formula & functional & remark & 0 K thermochemical limit for the reaction [eV] \\
\hline
SnCl(NH2)⁻ formation by electron attachment to gas-phase SnCl2(NH2) with loss of a neutral chlorine atom & B2GP-PLYP-D3(BJ)//ωB97X-D3(BJ) & not checked against measurements & 1.03 \\
the gas-phase dissociative electron attachment e⁻ + IrOBr → IrBr + O⁻ & PBE0-D3(BJ)//ωB97X-D3(BJ) & not checked against measurements & 3.60 \\
reaction WFCl4(g) + e⁻ → WCl4(g) + F⁻(g) & ωB97M-V//ωB97X-D3(BJ) & not checked against measurements & 0.90 \\
gas-phase ion-pair formation e⁻ + WCl5(PMe3) → WCl4(PMe3)⁺ + Cl⁻ + e⁻ & PBE0-D3(BJ)//ωB97X-D3(BJ) & not checked against measurements & 6.47 \\